Calculated properties

thermal atomic layer deposition of Ru on Ru(0001) using [RuCl2(CO)3]2 and HCHO, doses: 10 Pa for 2 s then 100 Pa for 10 s, with 5 s purges / a mean-field microkinetic model on optB88-vdW//rev-vdW-DF2 (worse than guessing on published processes) (remark: this model missed its lab check; the model has no sink for the precursor's carbon, so any that stays limits growth; unlimited, CVD-like growth from an endless supply of gas, with solid C favoured) / net Ru GPC at 400 °C: 8.1 atoms/nm²
thermal ALD of RuSi on Ru/Si-terminated CsCl-type RuSi(110) from RuH2(PF3)4, then Si2H6, doses: 10 Pa for 2 s then 100 Pa for 10 s, with 5 s purges / a mean-field microkinetic model on optB88-vdW//rev-vdW-DF2 (worse than guessing on published processes) (remark: this model missed its lab check; growth from the precursor alone may be false; unlimited, CVD-like growth from an endless supply of gas, off the film's composition, with solid SiP favoured) / net Ru GPC at 200 °C: 1.4 atoms/nm² / net Si GPC at 200 °C: 2.2 atoms/nm²